Within r2SCAN+rVV10, BiSb (bismuth antimonide) (space group R3m) is found to have a density ρ of 8.28 g cm⁻³, an energy relative to competing phases of -8 meV/atom and a cohesive energy of the solid of 2.69 eV per atom. As measured, BiSb (R-3m) has a density of 8.392 g/cm³ (284.15 K, specific gravity of Bi-Sb alloy).
Within r²SCAN, chromium boride (Cr3B2) (space group P4/mbm) is found to have a density ρ of 6.64 g cm⁻³, an energy relative to competing phases of 34 meV/atom, a cohesive energy of the solid of 4.87 eV per atom and a D(E_F) of 0.77 per eV per atom. As measured, Cr3B2 (phase not stated) has a density of 6.1 g/cm³.
GeSb4Se4 (space group P-3m1) was studied in r2SCAN+D4, where its density ρ equals 5.87 g cm⁻³, its energy relative to competing phases equals 39 meV/atom and its D(E_F) equals 0.01 per eV per atom.
bismuth titanium niobium oxide (BiTiNbO6) (space group P1) was studied in r²SCAN, where its density ρ equals 6.12 g cm⁻³, its energy relative to competing phases equals 10 meV/atom and its cohesive energy of the solid equals 6.02 eV per atom.